a free-standing (101) film of 2 cation layers cut from rutile (P42/mnm) TiO2, bare by r²SCAN+rVV10 (remark: not checked against measurements; these methods wrongly put other TiO2 phases below rutile) => energy relative to bulk rutile (P42/mnm) 1018.3 meV per cation